Simulation summary

rev-vdW-DF2//r²SCAN+rVV10 gives the reaction SiH4(g) → SiH3* + H* (dissociative adsorption) at the two atoms of one dimer (bare Si and bare Si) on clean Si0.5Ge0.5(001)-2×1 (2.46 nm² cell) (remark: r2SCAN+rVV10 missed its lab check on barriers; one random arrangement of the alloy) an activation barrier (from the adsorbed state) of 0.48 eV, a transition-state energy (relative to the separated reactants) of 0.04 eV, a reverse barrier of 1.96 eV and an overall barrier (largest rise from any state to a later one) of 0.48 eV.
r²SCAN+rVV10 predicts that the etch step (*O)3SiF + HF(g) → (*O)2SiF2 + *OH (HF breaking the Si-O back bond) on α-cristobalite SiO2(101) with 4.9 single Si-OH groups per nm² (simulation cell with a 1.63 nm² cross-section parallel to the surface) (remark: this method missed its lab check on barriers) has an activation barrier (from the adsorbed state) of 1.52 eV, a transition-state energy (relative to the separated reactants) of 0.85 eV and a reverse barrier of 0.80 eV.
ωB97M-V//r²SCAN+rVV10 gives the etch step (*N)2(*NH)Si(NH2) + HF(g) → (*N)(*NH)SiF(NH2) + *NH (HF breaking the Si-N back bond (to *N)) on β-Si3N4 (0001) slab with 6.0 surface NH2 and 6.0 surface NH per square nanometer (simulation cell with a 1.50 nm² cross-section parallel to the surface) (remark: r2SCAN+rVV10 missed its lab check on barriers; a higher saddle may lie on the way) an activation barrier (from the adsorbed state) of 1.84 eV and a transition-state energy (relative to the separated reactants) of 1.16 eV.
rev-vdW-DF2//r²SCAN+rVV10 predicts that the etch step (*Ge)2GeBr2 + HBr(g) → (*Ge)GeBr3 + *GeH (HBr breaking the Ge-Ge back bond; once the site has reacted with 1 Br2) on (100) germanium with a 2×1 dimer reconstruction and every dimer atom singly Br-terminated (computational cell spanning 1.28 nm² in the surface plane) (remark: r2SCAN+rVV10 missed its lab check on barriers; includes the strain of a crowded layer; one ligand starts as a bridge to another atom; other bonds change too) has an activation barrier (from the adsorbed state) of 1.85 eV, a transition-state energy (relative to the separated reactants) of 1.65 eV and a reverse barrier of 0.37 eV.